Simulation summary

| Crystal | System | Functional | Remark | Energy change on reaction, starting from the free gas and the gas-free glass (negative when favoured) [eV] |
|---|---|---|---|---|
| amorphous Nb2O5 | reaction Nb-O + H2 → Nb-H + H-O of one molecule with one Nb-O bond, mean over 3 typical bonds | r²SCAN on r²SCAN+rVV10 geometries | the same calculation in r2SCAN+rVV10 missed its lab check on reaction energies; a learned potential made the glass; the search is unsure in glasses with a metal; reducing the cations instead may be far more favourable; at some sites the attacked bond doesn't fully break | 1.23 |